Calculated properties

Calculations on the As-N pair (AsSi–NO) in quartz (SiO₂) in P3₂21 (charge -1, spin 1/2, about C1 symmetry, nucleus: O with 1 Si at 1.60 Å and 1 As at 1.95 Å, 1.95 Å from the atom with the most spin) with PBEsol on HSE06 geometries (remark: this charge is never the stable one; the sign means little, as η is near 1) yield an electric quadrupole interaction constant eQV_zz/h of O-17 of -4.38 MHz.
Calculations on Ge on Al's site next to interstitial H in alpha-Al2O3 in R-3c (charge +1, spin 1/2, about C1 symmetry, nucleus: O with 3 Al at 1.85 to 1.96 Å and 1 Ge at 2.14 Å, 2.14 Å from the atom with the most spin) with r2SCAN on HSE06 geometries (remark: this charge is never the stable one) yield an electric quadrupole interaction constant eQV_zz/h of O-17 of 2.23 MHz and a site spin magnetisation (Voronoi-cell integration) of 0.085 electrons.
With PBEsol on HSE06 geometries, we obtain for the F-H pair (F_O–Hᵢ) in monoclinic HfO₂ in P2₁/c (charge +1, spin 1/2, on the O site with 3 Hf at a mean 2.08 Å, about C1 symmetry, nucleus: O with 4 Hf at 2.12 to 2.29 Å, 2.13 Å from the atom with the most spin) (remark: this charge is never the stable one; the sign means little, as η is near 1) an electric quadrupole interaction constant eQV_zz/h of O-17 of 0.25 MHz.
With PBEsol on HSE06 geometries, we obtain for a substitutional Au impurity at the Ga site (AuGa) in InGaZnO₄ in P2/m (Ga and Zn ordered in rows, charge +1, spin 1/2, about Cs symmetry, nucleus: O with 1 Ga at 1.85 Å, 1 Au at 1.99 Å and 1 Zn at 2.04 Å, 3.42 Å from the atom with the most spin, mean of 2 alike) (remark: the sign means little, as η is near 1) an electric quadrupole interaction constant eQV_zz/h of O-17 of -6.68 MHz.